Calculated properties

| formula | space group | functional | result |
|---|---|---|---|
| orthorhombic Sc3HfPt2 | Pmc2_1 | r2SCAN | average Bader charge of Sc 1.51 e; average Bader charge of Hf 1.40 e; average Bader charge of Pt -2.96 e |
| Sc4PdCu2Zn | R-3m | r2SCAN | average Bader charge of Sc 1.51 e; average Bader charge of Pd -1.94 e; average Bader charge of Cu -1.38 e; average Bader charge of Zn -1.35 e |
| Y3Ag4Si4 | Immm | r2SCAN | average Bader charge of Y 1.70 e; average Bader charge of Ag -0.50 e; average Bader charge of Si -0.77 e |
| rhombohedral Hf2Mn3Al | R-3m | r2SCAN | average Bader charge of Hf 1.08 e; average Bader charge of Mn -0.78 e; average Bader charge of Al 0.16 e |